Simulation summary

MgIn2Y3Zn3 (Amm2) by r²SCAN -> density 5.958 g/cm³, mean distance to the nearest neighbour 2.867 Å, lattice constant a 4.356 Å, lattice constant b 12.59 Å, lattice constant c 7.289 Å, mean distance from Mg to its 12 nearest neighbours 3.135 Å
TaV4Ni (Cmmm) by r²SCAN -> density 9.015 g/cm³, mean distance to the nearest neighbour 2.518 Å, lattice constant a 4.341 Å, lattice constant b 12.40 Å, lattice constant c 3.035 Å, mean distance from V to its 8 nearest neighbours 2.595 Å
Te2AsPS (C2/m) by rVV10 -> density 5.071 g/cm³, mean distance to the nearest neighbour 2.717 Å, lattice constant a 19.45 Å, lattice constant b 3.914 Å, lattice constant c 6.811 Å, β of the conventional cell 96.65 °
Y4Fe4InGa (C2/m) by r²SCAN -> density 6.338 g/cm³, mean distance to the nearest neighbour 2.540 Å, lattice constant a 7.360 Å, lattice constant b 8.299 Å, lattice constant c 6.795 Å, β of the conventional cell 105.4 °
Pb6Sn4S6Te3Se (Cm) by GGA-PBEsol -> density 7.226 g/cm³, mean distance to the nearest neighbour 2.936 Å, lattice constant a 34.79 Å, lattice constant b 4.258 Å, lattice constant c 7.376 Å, β of the conventional cell 93.99 °
cubic CdO2 (Pa-3) by GGA-PBEsol -> density 6.390 g/cm³, mean distance to the nearest neighbour 1.761 Å, lattice constant a 5.315 Å, mean distance from Cd to its 6 nearest neighbours 2.309 Å; vs measured: a = 5.27 Å (pyrite type)
Y6AsBi2Sb3 (C2) by r²SCAN -> density 6.511 g/cm³, mean distance to the nearest neighbour 3.029 Å, lattice constant a 7.578 Å, lattice constant b 13.12 Å, lattice constant c 7.574 Å, β of the conventional cell 109.5 °
Cd8TeSe4S3 (P3m1) by r²SCAN -> density 5.280 g/cm³, mean distance to the nearest neighbour 2.604 Å, lattice constant a 8.622 Å, lattice constant c 7.030 Å, mean distance from S to its 4 nearest neighbours 2.571 Å, mean distance from Te to its 4 nearest neighbours 2.801 Å
Pd3Te3Se (Cm) by r²SCAN -> density 8.165 g/cm³, mean distance to the nearest neighbour 2.651 Å, lattice constant a 13.13 Å, lattice constant b 4.127 Å, lattice constant c 6.805 Å, β of the conventional cell 120.5 °
PdNi5Te3Se5 (Cm) by r²SCAN -> density 7.141 g/cm³, mean distance to the nearest neighbour 2.405 Å, lattice constant a 12.47 Å, lattice constant b 7.383 Å, lattice constant c 7.192 Å, β of the conventional cell 124.2 °
AgCu2AlIn3 (Amm2) by r²SCAN -> density 7.745 g/cm³, mean distance to the nearest neighbour 2.743 Å, lattice constant a 4.230 Å, lattice constant b 4.233 Å, lattice constant c 29.04 Å, mean distance from Al to its 12 nearest neighbours 3.041 Å
La3Cu4AlIn3 (R3m) by GGA-PBEsol -> density 7.230 g/cm³, mean distance to the nearest neighbour 2.665 Å, lattice constant a 11.16 Å, lattice constant c 6.652 Å, mean distance from Al to its 4 nearest neighbours 2.498 Å, mean distance from In to its 4 nearest neighbours 2.656 Å
W4Re3MoSn4 (Amm2) by r²SCAN -> density 14.10 g/cm³, mean distance to the nearest neighbour 2.733 Å, lattice constant a 4.469 Å, lattice constant b 4.468 Å, lattice constant c 22.00 Å, mean distance from Mo to its 13 nearest neighbours 2.917 Å
Zn2TiSnO6 (R3) by GGA-PBEsol -> density 6.102 g/cm³, mean distance to the nearest neighbour 1.954 Å, lattice constant a 5.182 Å, lattice constant c 13.81 Å, mean distance from Ti to its 3 nearest neighbours 1.906 Å, mean distance from Sn to its 3 nearest neighbours 2.027 Å
ScTa6Nb2 (Immm) by r²SCAN -> density 13.10 g/cm³, mean distance to the nearest neighbour 2.815 Å, lattice constant a 3.336 Å, lattice constant b 9.971 Å, lattice constant c 10.03 Å, mean distance from Nb to its 8 nearest neighbours 2.876 Å
La3Ag3Ga6Al2In (F222) by r²SCAN -> density 7.031 g/cm³, mean distance to the nearest neighbour 2.702 Å, lattice constant a 6.131 Å, lattice constant b 11.12 Å, lattice constant c 18.40 Å, mean distance from Al to its 4 nearest neighbours 2.624 Å
Sc4NiPt3Se14 (R-3m) by r²SCAN -> density 6.668 g/cm³, mean distance to the nearest neighbour 2.517 Å, lattice constant a 8.753 Å, lattice constant c 21.73 Å, mean distance from Ni to its 6 nearest neighbours 2.404 Å, mean distance from Pt to its 6 nearest neighbours 2.501 Å
In2Cu2Hf2Se5S (Pm) by r²SCAN -> density 6.573 g/cm³, mean distance to the nearest neighbour 2.615 Å, lattice constant a 8.737 Å, lattice constant b 3.807 Å, lattice constant c 9.250 Å, β of the conventional cell 110.5 °
Na2LiCa6N3Se3 (C2/m) by r²SCAN -> density 3.186 g/cm³, mean distance to the nearest neighbour 2.415 Å, lattice constant a 11.05 Å, lattice constant b 6.747 Å, lattice constant c 8.033 Å, β of the conventional cell 94.86 °
TaW (R3) by r²SCAN -> density 17.56 g/cm³, mean distance to the nearest neighbour 2.644 Å, lattice constant a 7.312 Å, lattice constant c 8.941 Å, mean distance from Ta to its 12 nearest neighbours 2.951 Å, mean distance from W to its 12 nearest neighbours 2.947 Å
Lu2PdPtSi2 (Pc) by r²SCAN -> density 10.18 g/cm³, mean distance to the nearest neighbour 2.584 Å, lattice constant a 5.685 Å, lattice constant b 5.685 Å, lattice constant c 7.688 Å, β of the conventional cell 111.7 °
AgAlSSe (Cc) by HSE -> density 4.447 g/cm³, mean distance to the nearest neighbour 2.370 Å, lattice constant a 8.300 Å, lattice constant b 8.307 Å, lattice constant c 6.688 Å, β of the conventional cell 127.2 °
HfSn2S2Te3Se (Cm) by rev-vdW-DF2 -> density 6.064 g/cm³, mean distance to the nearest neighbour 2.659 Å, lattice constant a 14.03 Å, lattice constant b 3.791 Å, lattice constant c 9.995 Å, β of the conventional cell 104.1 °
CaNb2O6 (C2/m) by r²SCAN -> density 4.301 g/cm³, mean distance to the nearest neighbour 1.915 Å, lattice constant a 9.997 Å, lattice constant b 3.816 Å, lattice constant c 7.240 Å, β of the conventional cell 115.9 °; vs measured: CaNb2O6 (Pbcn): density = 4.76 g/cm³ (from XRD lattice parameters)